r2SCAN+rVV10 run on amorphous TiO2 with 4.1 OH per nm², MoO2Cl2 adsorbed on a full inhibitor layer of trimethoxy(propyl)silane (bound by Si(nPr)(OMe)3 + H* → SiC5H13O2* + CH4O; 2.0 per nm²), less one molecule per cell,, 1.46 nm² cell (remark: one patch of a glass that a learned potential made) finished: shortest distance from the molecule's Cl to the surface's Ti = 2.57 Å, shortest distance from the molecule's Mo to the surface's O = 2.06 Å, height of the precursor's Mo above the undisturbed layer's top heavy atom = -1.7 Å, net Bader charge of the adsorbed molecule = -0.12 e
r2SCAN+rVV10 run on bare TiN(100), MoCl5 adsorbed on a full inhibitor layer of 3-hexyne (bound by hexyne → C6H9* + ½ H2; 2.8 per nm²), less one molecule per cell,, 1.78 nm² cell finished: shortest distance from the molecule's Cl to the surface's Ti = 2.38 Å, height of the precursor's Mo above the undisturbed layer's top heavy atom = -2.4 Å, net Bader charge of the adsorbed molecule = -1.52 e
r2SCAN+rVV10 run on clean TiSi₂(001) with the C54 structure, MoCl5 adsorbed on a full inhibitor layer of butanethiol (bound by BuSH → C4H9S* + H*; 5.1 per nm²), less one molecule per cell,, surface cell area 1.57 nm² (remark: the slab has a lower form) finished: shortest distance from the molecule's Cl to the surface's Ti = 2.47 Å, height of the precursor's Mo above the undisturbed layer's top heavy atom = -2.4 Å, net Bader charge of the adsorbed molecule = -1.27 e